Simulation summary

Compound & Space group & Case & Theory & Remark & Result \\
\hline
Mg2TiSiN4 & Pmn21 & +1.5% biaxial strain in the (001) plane & DD-RSH-CAM & - & computed band gap E_g 4.62 eV \\
monoclinic K2Cd2STeSe & Cm & (001)-plane biaxial strain: -1.5% & CHGNet 0.3.0 (machine-learned potential) & - & E(ε) − E(0) 0.709 meV atom⁻¹; direction-averaged in-plane stress σ_ip (positive for tension) -0.228 GPa \\
Ru3Ni & P4/mmm & - & rMS-RPBEl & doubtful: it includes the strain energy of another functional's geometry & ΔH_f 0.17 eV atom⁻¹ \\
hexagonal Re3Se2Te4 & P-6m2 & at the lattice parameters of W3Se2Te4 & rev-vdW-DF2 & - & computed band gap E_g 0.00 eV \\
WAg & Pm-3m & at 9 GPa & DFT-PBEsol & - & computed band gap E_g 0.00 eV \\
tetragonal La2Ni2SnSiN2 & P4mm & - & DFT-r2SCAN & - & ΔH_f -0.99 eV atom⁻¹ \\
trigonal Ni2Cu7 & P-31m & - & mBEEF & doubtful: it includes the strain energy of another functional's geometry & ΔH_f 0.02 eV atom⁻¹ \\
orthorhombic Ag13In3 & Amm2 & uniaxial strain ∥ [100]: +2%, transverse dimensions constant & HISS & - & computed band gap E_g 0.00 eV \\
tetragonal Fe5GaGe2 & I4/mmm & - & DFT (LDA) & - & ΔH_f -0.19 eV atom⁻¹ \\
La2TiZnAs2O2 & P-4m2 & - & DFT-HSE06 & - & stiffness matrix element C33 115.8 GPa; stiffness matrix element C44 34.56 GPa; Poisson's ratio from the Hill-averaged bulk and shear moduli 0.268; polycrystalline longitudinal sound velocity 4.794 km/s; polycrystalline transverse sound velocity 2.700 km/s; θ_D^el 334.1 K \\
orthorhombic AuAgGa2 & Cmcm & - & PET-OMat-S (machine-learned potential) & - & ΔH_f -0.10 eV atom⁻¹ \\
orthorhombic BaPbZr2O6 & Amm2 & - & SevenNet-l3i5 (machine-learned potential) & - & Hill shear modulus 62.63 GPa; Hill Young's modulus E_H 160.5 GPa; Poisson's ratio from the Hill-averaged bulk and shear moduli 0.281; polycrystalline longitudinal sound velocity 5.525 km/s; polycrystalline transverse sound velocity 3.047 km/s; θ_D^el 406.9 K \\